Calculated properties

r2SCAN meta-GGA run on KCaO3(O2)2 (C2) finished: formation energy = -0.97 eV atom⁻¹
r2SCAN+rVV10 run on CuCd2O2Cl2 (I4/mmm) finished: volume = 14.9 Å3/atom
r2SCAN+rVV10 run on Hf4As3Te2 (R3m) finished: net magnetization = 0.00 μ_B/atom
r2SCAN meta-GGA run on AuSrLiC4 (C2) finished: volume = 17.9 Å3/atom
the RPA on formation and cohesion (on PBEsol's orbitals) run on fluorite-type In2Pt (remark: from fcc In) finished: E_f (RPA) = -0.53 eV atom⁻¹
r2SCAN meta-GGA run on BaB2O4 (P212121) finished: optical dielectric constant calculated with r2SCAN = 2.69
an independent-particle absorption spectrum (r2SCAN+rVV10, shifted to HSE06's gap) run on PbCO3 (lead carbonate) (R3m), gap: HSE06, wavelength: 589, thickness: 500 finished: calculated absorption onset relative to the band gap = 0.08 eV, spread of the absorption onset energy E_onset between polarisations = 0.01 eV
r2SCAN meta-GGA run on SnPbO2 (P4/nmm) finished: optical dielectric constant calculated with r2SCAN = 6.68
r2SCAN meta-GGA run on AlN (P42/mnm) finished: formation energy = -1.60 eV atom⁻¹; vs lab value: AlN (hexagonal, P63mc): formation enthalpy = -318 kJ/mol (298.15 K)
r2SCAN+U run on VKCsF7 (P2_1/m) finished: net magnetization = 0.00 μ_B/atom
r2SCAN+rVV10 run on MgRbSb (P-6m2) finished: calculated band gap Eg = 1.16 eV
DFT (PBE) run on Heusler GaNbNi2 finished: ρ = 8.66 g/cc, energy relative to competing phases = 5 meV per atom, cohesion energy = 5.13 eV atom⁻¹, total density of states (TDOS) at EF = 0.58 per eV per atom